Calculated properties

According to DFT-PBEsol, rhombohedral ordered Cd0.5Hg0.5Se in No. 160 has an elastic Debye temperature θD of 160.3 K.
At the DFT (LDA) level, wurtzite AlP in No. 186 shows an elastic Debye temperature θD of 532.1 K. When AlP (F-43m) is measured, the Debye temperature is 687 K (300 K).
At the DFT (LDA) level, tetragonal Ga2AlSb3 in No. 119 shows an elastic Debye temperature θD of 270.4 K.
According to PBE+U+D4, Rb2AuCuO2 in C2/m has an elastic Debye temperature θD of 137.8 K.
At the GFN1-xTB (tight binding) level, orthorhombic ordered GaP0.6As0.4 in No. 44 shows an elastic Debye temperature θD of 335.7 K.
According to DFT-PBEsol, orthorhombic ordered In0.75Al0.25P in No. 25 (on the lattice of In3AlAs4) has an elastic Debye temperature θD of 322.9 K.
According to DFT-PBE, trigonal Sn2Ge5C in No. 156 has an elastic Debye temperature θD of 305.6 K.
According to PET-OMat-S (machine-learned potential), orthorhombic ordered AlAs0.875Sb0.125 in No. 25 has an elastic Debye temperature θD of 365.9 K.
According to DFT-PBEsol, tetragonal HfAl in No. 123 has an elastic Debye temperature θD of 332.6 K.
At the PET-OMAD-S (machine-learned potential) level, NbGe2 in Cmcm shows an elastic Debye temperature θD of 328.8 K.
According to DFT-PBE, tetragonal Pb2ZrTiO6 in No. 123 (started as P4/mmm) has an elastic Debye temperature θD of 450.9 K.
According to PET-MAD-S 1.6 (machine-learned potential), monoclinic Ga3AlN2P2 in No. 8 has an elastic Debye temperature θD of 497.9 K.